An O atom (of a hydroxyl; neighbours Ga at 1.91 Å (which has 4 O), Ga at 1.95 Å (5 O); H at 1.016 Å; 1.02 Å from the defect) at interstitial H (charge +1; as a hydroxyl; nearest metals Ga at 2.3 Å, Ga at 2.5 Å, In at 2.7 Å, In at 3.1 Å and In at 3.3 Å) in amorphous In-Ga oxide (In:Ga = 2:1) (1 eV broadening, energy scale calibrated to ZnO's measured peak) was studied in r²SCAN with a full core hole (remark: not checked against measurements; a learned potential made the glass; includes a lasting rearrangement of the glass), where its O K-edge absorption intensity at the top of peak 1 of 3 (as a cross section) equals 0.74 Mb, its peak absorption cross section at the oxygen K edge (2nd peak out of 3) equals 0.72 Mb and its σ_peak (O K-edge XAS, peak 3 of 3) equals 1.50 Mb.
the aqueous oxidation of the Si-H bond of Si(CH3)3-H (a cluster model of hydrogen-rich SiC or SiCO) by peracetic acid (etchant conc. 1 M, single-step oxidation, 3 added explicit H₂O) was studied in ωB97M-V/SMD//B3LYP-D4 (remark: this method missed its lab check; probably too high, as this functional overestimates saddles with a long O-O bond), where its G(TS) − G(separated reactants) at 25 °C for the step that forms Si–O and H–O, breaks Si–H and O–O and transfers 2 H equals 128.0 kJ mol⁻¹.
A C atom (bonded to H, 2 C and Co; one of 5 alike) of intact adsorbed CoCp(CO)2 on clean m-HfO2(-111) (surface coverage 0.76 nm⁻²) was studied in r²SCAN+rVV10, where its length of the C–H bond equals 1.08 Å, its shortest C-C bond distance equals 1.41 Å, its longest C–C bond length equals 1.43 Å, its length of the C–Co bond equals 2.08 Å and its vertical offset Δz from the highest non-H atom of the pre-adsorption surface equals 3.7 Å.
Li on Ga's site next to Zr on Ga's site in beta-Ga2O3 (space group C2/m) (charge +1, spin 1, on the Ga site with 4 O at a mean 1.84 Å and the Ga site with 6 O at a mean 2.00 Å, about C1 symmetry, nucleus: Ga with 6 O at 1.92 to 2.09 Å, 2.02 Å from the atom with the most spin) was studied in r²SCAN on HSE06 geometries (remark: the isotropic part lacks core polarization; in a test radical the isotropic part was over 25% off the all-electron value), where its Fermi contact term for ⁶⁹Ga equals -33.0 MHz and its Ga-69 dipolar hyperfine constant A_dip (A∥ = A_iso + 2A_dip) equals -0.41 MHz.
Within r²SCAN on PBEsol geometries, a random distribution of Ag on the Ir sublattice of Ir (space group Fm-3m) (N_defects/N_sites = 12.0/100) is found to have a rough proportion of the projected density of states (PDOS) at the Fermi energy due to iridium of 95 % and a rough proportion of the projected density of states (PDOS) at the Fermi energy due to silver of 5 %.
An O atom (bonded to 2 Si at 1.61 to 1.64 Å with an angle of 128°; 3.8 Å from the defect's centre; 0.9 Å into the amorphous SiO2 from the Si0.75Ge0.25/SiO2 interface at the channel's upper face) at P on Si's site with added H (charge 0; 1.9 Å into the Si0.75Ge0.25 from the Si0.75Ge0.25/SiO2 interface at the channel's upper face) in a stack of HfO2 with an interfacial layer of SiO2 on Si0.75Ge0.25(001) strained to match silicon was studied in HSE06 ΔSCF (remark: atoms' shifts narrowly missed their lab check; one small model of the interface; the alloy is an ordered stand-in), where its O 1s core-level shift (CLS) referenced to the mean binding energy within the a-SiO2 on the channel's upper side in the absence of the defect equals -0.79 eV.
Within r²SCAN-D4/SMD//B3LYP-D4, Si–Si bond cleavage in the SiGe cluster model SiF3-Si(SiH3)(GeH3)2 by F⁻ in aqueous solution (3 additional explicit water molecules, 1 M etchant, associative mechanism) (remark: this method missed its lab check; the change with temperature is unreliable) is found to have a log10 of the per-bond transition state theory rate in s⁻¹ at 80 °C in 1 M etchant of 6.6.
A C atom (in C2H6In; bonded to 3 H and In; one of 2 alike) of the adsorbed product of the step O-H* + InMe3 → O-InMe2* + CH4 on AlN(10-10), with one OH on each top Al and one H on each top N (coverage 1.08 per nm²) was studied in r²SCAN+rVV10 (remark: the surface is metastable, as it has a lower form; the product may have lower forms), where its length of the C–H bond equals 1.09 Å, its length of the C–In bond equals 2.16 Å and its vertical offset Δz from the highest non-H atom of the pre-adsorption surface equals 2.1 Å.
Within r²SCAN on HSE06 geometries, O on P's site next to S on P's site in zinc-blende GaP (space group F-43m) (charge +1, spin 1/2, about Cs symmetry, nucleus: O with 3 Ga at 2.00 to 2.01 Å, part of the defect, 2.84 Å from the atom with the most spin) (remark: this charge is never the stable one) is found to have a ¹⁷O CQ of 6.23 MHz and a N↑ − N↓ in the atom's Voronoi cell of 0.101 electrons.
Within ωB97M-V//ωB97X-D3(BJ), the gas-phase dissociative electron attachment e⁻ + RhCp(CO)(thf) → RhCp(thf)⁻ (as loosely held pieces) + CO (thf: tetrahydrofuran) (remark: not checked against measurements; a ground state's spin is unsure) is found to have a thermochemical onset at 0 K of 1.91 eV.
Within harmonic transition-state theory on r²SCAN+rVV10//rev-vdW-DF2, the reaction AlH(CH3)2Cl* → Al(CH3)2Cl* + H* on Al-terminated Ni2Al3(10-11) (remark: the same calculation in rev-vdW-DF2 missed its lab check on barriers) is found to have a log10(kf/s⁻¹) at 200 °C of 9.0, a log10(kf/s⁻¹) at 300 °C of 9.7, a log10(kf/s⁻¹) at 400 °C of 10.2 and a log10 of the reverse rate constant in s⁻¹ at 300 °C, per site at unit coverages of 9.8.
Within r2SCAN, tungsten diffusing by the vacancy mechanism in ScAl (space group Pm-3m) (Al-site substitutional–vacancy pair, vacancy also on the Al site) (remark: not checked against measurements) is found to have a solute–vacancy binding energy (positive = attractive) of -0.16 eV.
the bond scission of adsorbed CH2CHCH that gives C2H2* and CH2* on the Al-terminated (100) surface of NiAl was studied in rev-vdW-DF2 (remark: this method missed its lab check), where its transition-state energy relative to the adsorbed reactant equals 1.24 eV.
zinc blende Al0.75Sc0.25N with Zn on 4.17% of the cation sites and Si on 4.17% of the cation sites (stress-free, one quasi-random Al32Sc12Si2Zn2N48 cell) was studied in LDA (remark: not checked against measurements), where its energy relative to the wurtzite-type (B4) structure equals 97.2 meV per formula unit.
Within PBEsol ΔSCF on r²SCAN+rVV10 geometries, an F atom (bonded to Ga of the surface; F-surface Ga 1.76 Å) of reacted NF3 (split into FN (on As and Ga) and 2 × F (on Ga)) on bare GaAs (110) substrate (surface coverage 0.74 nm⁻²) (remark: not checked against measurements; other products may be lower) is found to have a F 1s binding energy shift relative to F bonded to N in gas-phase NF3 of -6.28 eV.
The band of the antisymmetric deformation of CH3 bonded to Si (2 modes per cell) at the reacting site before the step Cl* + SiMe3* → SiMe3Cl (earlier: SiMe3Cl dissociates at its bond to Cl) on bare Mo(110) surface (computational cell 1.1 nm² in area) was studied in rev-vdW-DF2 (remark: such values missed their lab check in r2SCAN+rVV10), where its harmonic freq. (intensity-weighted avg.) equals 1397 1/cm.